Simulation summary

1. gas-phase dissociative ionization e⁻ + InMe3 → InMe2⁺ + CH3 + 2 e⁻: r2SCAN-D4//ωB97X-D3(BJ) (remark: not checked against measurements) Eth (thermochemical, 0 K) 8.31 eV
2. ion-pair process e⁻ + TiCl3(O2CH)(g) → TiCl3⁻(g) + O2CH⁺(g, rearranged) + e⁻: r2SCAN-D4//ωB97X-D3(BJ) (remark: not checked against measurements) Eth (thermochemical, 0 K) 9.99 eV
3. gas-phase dissociative ionization e⁻ + SeH(SMe) → SeH + SMe⁺ + 2 e⁻: PBE0-D3(BJ)//ωB97X-D3(BJ) (remark: not checked against measurements) Eth (thermochemical, 0 K) 11.48 eV
4. gas-phase dissociative ionization e⁻ + ZnMe2(OMe2) → ZnMe2 + Me2O⁺ + 2 e⁻: r2SCAN-D4//ωB97X-D3(BJ) (remark: not checked against measurements) Eth (thermochemical, 0 K) 9.72 eV